Calculated properties

With r²SCAN, we obtain for tetragonal LiAlO$_2$ [I4$_1$/amd, #141] a crystal density of 3.53 g cm⁻³, an E$_{hull}$ (compound itself excluded from the hull) of 35 meV atom⁻¹ and an atomization energy per atom of 5.65 eV per atom. As measured, it has a density of 3.51 g/cm³ (δ). With PBE, we obtain for H in a dilute Mo–Ti alloy (10 ppm Ti) at 250 °C a migration energy E$_m$ of 0.119 eV and a trap binding energy E$_b$ of 0.206 eV.